Simulation summary

Crystal & Space group & System & Theory & Result \\
\hline
Au-Bi compound Au2Bi3 & P63/mmc & - & r2SCAN & mean atomic volume 27 A^3/atom \\
NaLiV2O6 & C2/c & (110) surface & r2SCAN & VBM depth below vacuum 8.2 eV \\
RbAlBr6 (rubidium aluminum bromide) & P1 & - & G₀W₀@r2SCAN, before the exciton & calculated fundamental gap from G0W0 without electron–hole interaction 4.67 eV \\
wurtzite CoO & P63mc & double counting: following, bands: pbesol, kelvin: 600 & PBEsol+DMFT at 600 K with no U on the anions & DMFT magnetic-ion character of the band-edge states (lesser of the two edge values, 0 if there is no gap or a broad band defines it) 0.00 % \\